Task: estimate the DFT-HSE06 result for Cs3Sc3SnS8 [R-3m].
Answer: calculated minimum direct band gap 1.42 eV, calculated band gap including spin-orbit coupling 1.38 eV and calculated minimum vertical band gap in the presence of SOC 1.38 eV

Q: What does DFT-r2SCAN give for MnIn12 [Im-3]?
A: The elastic modulus c11 is 59.5 GPa, the elastic modulus c12 is 35.3 GPa and the elastic modulus c44 is 11.5 GPa.

Q: What does DFT-HSE06 give for Li2BeI4 [I-42m]?
A: The calculated electronic band gap is 5.30 eV.

Q: What does DFT-r2SCAN give for Ba9Mg4N [I4/m, tetragonal]?
A: The plasma energy is 1.18 eV, the RMS Fermi velocity is 1.84 ×10⁵ m/s, the λ × ρ0 is 68.7 ×10⁻¹⁶ Ω m², the smallest principal plasma frequency is 0.89 eV, the maximum plasma frequency is 1.62 eV and the product of resistivity and electron mean free path along the most favourable axis is 38.9 ×10⁻¹⁶ Ω m².

Task: estimate the DFT-r2SCAN result for Ti4V2Sn3C3 [C2/c, monoclinic].
Answer: magnitude of the V spin magnetic moment with spin-orbit coupling 0.66 μB

Task: estimate the r2SCAN+rVV10 result for Eu2Cl5 [C2/c].
Answer: density of states at the Fermi energy 1.48 per eV per atom

Q: What does DFT-r2SCAN give for Sr2CoScAsO3 [P4/nmm]?
A: The density of states at the Fermi energy is 0.13 per eV per atom.

Q: What does r2SCAN+U+rVV10 give for Cu(H3PO4)2(H2PO4)2 [P-1, triclinic]?
A: The enthalpy of formation is -1.68 eV atom⁻¹.

Task: estimate the DFT-r2SCAN result for TiPd6Te [P4/mmm].
Answer: CIELAB lightness L* 81, CIELAB a* (+ red, − green) 1, b* 1 and CIELAB chroma C* 2

Task: estimate the DFT-r2SCAN result for NiPdPtIn [F-43m, cubic].
Answer: density of states at the Fermi energy 0.61 per eV per atom

Task: estimate the r2SCAN+U result for CsCeCl4 [Cmcm, orthorhombic].
Answer: average atomic basin volume of cesium from Bader analysis 39.8 Å³, average atomic basin volume of cerium from Bader analysis 20.2 Å³ and average atomic basin volume of chlorine from Bader analysis 37.0 Å³

Task: estimate the DFT-r2SCAN result for Sr3Ca12Y [P4/mmm, tetragonal].
Answer: K0 17 GPa

Task: estimate the r2SCAN+SOC result for ScSeI [Pmmn, orthorhombic].
Answer: valence-band ΔSO 0.74 eV, magnitude of the valence-band spin splitting 0.00 meV, valence-band spin-splitting coefficient α 0.00 eV Å, spin splitting ΔCB 0.00 meV and k-linear conduction-band spin-splitting coefficient 0.00 eV Å

Task: estimate the DFT-r2SCAN result for ZrTaSn [I4/mmm].
Answer: ⟨q_Bader⟩(Zr) 1.31 e, ⟨q_Bader⟩(Ta) 0.19 e and ⟨q_Bader⟩(Sn) -1.50 e

Task: estimate the r2SCAN+rVV10 result for C14H16AuS6 [P-1, triclinic].
Answer: elastic modulus c45 0.3 GPa, elastic modulus c46 -1.4 GPa and elastic modulus c56 -0.2 GPa

Q: What does HSE06+SOC give for stannite Cu2HgSnSe4 [I-42m, tetragonal]?
A: The me* (lightest direction) is 0.050 m_0, the me* (heaviest direction) is 0.055 m_0, the conduction-band density-of-states effective mass is 0.044 m_0, the electron effective density of states (Nc) at room temperature is 2.3e+17 per cm³, the hole effective mass mp* is 0.68 m_0 and the smallest principal hole effective mass is 0.66 m_0.

Q: What does DFT-r2SCAN give for Mg13Ag3 [P-6m2]?
A: The imaginary part of the interband dielectric function at 0.5 eV is 41, the imaginary part of the interband dielectric function at 0.75 eV is 20, the imaginary part of the interband dielectric function at 1 eV is 48, the imaginary part of the interband dielectric function at 1.25 eV is 80, the imaginary part of the interband dielectric function at 1.5 eV is 39 and the imaginary part of the interband dielectric function at 2 eV is 18.

Task: estimate the DFT-r2SCAN result for Ca2MnRh4Ge3 [P-4m2, tetragonal].
Answer: shear modulus 42.7 GPa, tensile modulus 115 GPa, Poisson ratio 0.35, mass per unit volume 7.14 g/cm³, bulk modulus (K) 124 GPa and universal elastic anisotropy index 0.19

Q: What does r2SCAN+rVV10 give for K2TiPoS2 [Cmcm]?
A: The S 3p orbital occupancy per atom is 4.9 and the occupied S 3p band center relative to the valence band maximum is -2.87 eV.

Task: estimate the DFT-r2SCAN result for Ta4Ni2C [Fd-3m, cubic].
Answer: enthalpy of formation -0.47 eV atom⁻¹

Task: estimate the DFT-r2SCAN result for Sr3RuC4 [C2/m, monoclinic].
Answer: Ru 4d orbital occupancy per atom 7.8, Ru 4d-band center vs. EF (occupied states) -1.60 eV, C 2p orbital occupancy per atom 3.4 and C 2p-band center vs. EF (occupied states) -4.74 eV

Task: estimate the DFT-r2SCAN result for BaSiF6 [R-3m].
Answer: K0 62 GPa

Task: estimate the DFT-r2SCAN result for HfV6Ge6 [P6/mmm, hexagonal].
Answer: Hf 5d orbital occupancy per atom 3.1, Hf 5d-band center vs. EF (occupied states) -2.69 eV, V 3d orbital occupancy per atom 4.0, V 3d-band center vs. EF (occupied states) -1.98 eV, Ge 4s orbital occupancy per atom 1.4 and Ge 4s-band center vs. EF (occupied states) -9.11 eV

Task: estimate the r2SCAN+rVV10 result for ordered ZrGe0.5Si0.5Te [P-4m2, tetragonal].
Answer: CIELAB lightness L* 70, CIELAB a* (+ red, − green) -2, b* -3 and CIELAB chroma C* 4